IrRh2Ta3 [P4/mmm], neutral vacancy on the Ta sublattice (next to 4 Ir, 4 Rh and 4 Ta), supercell of 24 atoms / r2SCAN-L / electronic density of states near the Fermi level (within about 0.4 eV) 0.757 states/eV per atom
C7GeSi7Sn [P3m1], Si-site Ga (site 4 of 7), substituted fraction x = 1/21 / LDA / electronic density of states near the Fermi level (within about 0.4 eV) 0.078 states/eV per atom
Hf2Se3Te [C2/m] / rVV10 / electronic density of states near the Fermi level (within about 0.4 eV) 0.174 states/eV per atom
Ir2MgMo [P4/mmm], Mo-site Fe, substituted fraction x = 1/8 / PBEsol / electronic density of states near the Fermi level (within about 0.4 eV) 0.616 states/eV per atom / spin polarisation in the vicinity of the Fermi level -2.07 % / total spin magnetic moment of the cell 1.689 μ_B / largest local magnetic moment (spin contribution) 1.914 μ_B
Co2NiPd [P3m1] / LAK (remark: doubtful: the average over energy may be far from the value at the Fermi level itself, and can even change the other way) / electronic density of states near the Fermi level (within about 0.4 eV) 0.826 states/eV per atom
Ge2Si5C [P3m1], Ga substituting for Si (site 3 of 5), 20% Ga / LDA / electronic density of states near the Fermi level (within about 0.4 eV) 0.164 states/eV per atom
AlAu3Pd [C2/m], neutral interstitial N, supercell of 30 atoms / LDA / electronic density of states near the Fermi level (within about 0.4 eV) 0.293 states/eV per atom
Sr2RhPtN [P4/mmm] / PBEsol / electronic density of states near the Fermi level (within about 0.4 eV) 0.411 states/eV per atom / G_VRH 38.99 GPa / Hill-averaged Young's modulus 101.2 GPa / elastic constant C11 126.3 GPa / elastic constant C12 31.37 GPa / elastic constant C13 40.53 GPa
La2Ni3Ga2 [P21/m], In substituting for Ga, 1 in 8 / HSE06 / electronic density of states near the Fermi level (within about 0.4 eV) 0.504 states/eV per atom
Ge2Ni4Pd3PtTi2 [I4mm] / LDA (remark: doubtful: the average over energy may be far from the value at the Fermi level itself, and can even change the other way) / electronic density of states near the Fermi level (within about 0.4 eV) 0.520 states/eV per atom
Ti4P3 [I-43d] / rVV10 / electronic density of states near the Fermi level (within about 0.4 eV) 0.742 states/eV per atom
purple plague (gold dialuminide), Au-site Sn, substituted fraction x = 1/16 / PBEsol (remark: doubtful) / electronic density of states near the Fermi level (within about 0.4 eV) 0.289 states/eV per atom
Ca2LaMg3 [P4/mmm] / HSEsol / electronic density of states near the Fermi level (within about 0.4 eV) 0.805 states/eV per atom
AuCu I / HSE06 / electronic density of states near the Fermi level (within about 0.4 eV) 0.197 states/eV per atom
La2Pd3Sn4Zn [C222] / SG4 / electronic density of states near the Fermi level (within about 0.4 eV) 0.435 states/eV per atom
L12 TiPt3 [Pm-3m], Gd substituting for Ti, 1 in 8 / PBEsol / electronic density of states near the Fermi level (within about 0.4 eV) 0.532 states/eV per atom / spin polarisation in the vicinity of the Fermi level 0.14 % / total spin magnetic moment of the cell 7.011 μ_B / largest local magnetic moment (spin contribution) 6.906 μ_B
C4HfMoTa2 [I-4m2], Ta-site Sn (site 1 of 2), 10% Sn doping / HSE06 / electronic density of states near the Fermi level (within about 0.4 eV) 0.256 states/eV per atom
LaGa3 [P63/mmc], neutral La-on-Ga antisite, 24-atom cell / PBEsol / electronic density of states near the Fermi level (within about 0.4 eV) 0.410 states/eV per atom
CuPt2Y [P4/mmm], neutral interstitial H, supercell of 32 atoms / optB88-vdW / electronic density of states near the Fermi level (within about 0.4 eV) 0.204 states/eV per atom
C5Ge2Si3 [Imm2], neutral antisite C on the Ge sublattice (next to 2 C), supercell of 50 atoms / SCAN+rVV10 / electronic density of states near the Fermi level (within about 0.4 eV) 0.069 states/eV per atom
FeGaInO4 [Imma] / TM / electronic density of states near the Fermi level (within about 0.4 eV) 0.139 states/eV per atom / spin polarisation in the vicinity of the Fermi level -18.58 % / largest local magnetic moment (spin contribution) 0.026 μ_B
AsC2Ti3 [P6_3/mmc] / r2SCAN / electronic density of states near the Fermi level (within about 0.4 eV) 0.418 states/eV per atom
Ba2InOSr [P4/mmm] / PBEsol / electronic density of states near the Fermi level (within about 0.4 eV) 0.644 states/eV per atom
Al3Cu [R-3m], Al-site Hg (site 1 of 4), substituted fraction x = 1/24 / PBEsol / electronic density of states near the Fermi level (within about 0.4 eV) 0.373 states/eV per atom